Calculated properties

| Crystal | System | Theory | Remark | Arrhenius activation energy for molecular desorption (250 °C) [eV] | 150 °C rate constant for desorption as the intact molecule, as log10(k/s⁻¹) | 250 °C rate constant for desorption as the intact molecule, as log10(k/s⁻¹) | 350 °C rate constant for desorption as the intact molecule, as log10(k/s⁻¹) | 450 °C rate constant for desorption as the intact molecule, as log10(k/s⁻¹) |
|---|---|---|---|---|---|---|---|---|
| a-SiO$_{2}$ slab with 4.1 surface OH per nm² | AlCl3 adsorbed, cell footprint 1.45 nm² | transition-state theory on ωB97M-V//r²SCAN+rVV10 | not checked against measurements; one patch of a glass that a learned potential made; the reference surface relaxed to a lower form; the slab has a lower form | 1.71 | -3.3 | 0.7 | 3.3 | 5.2 |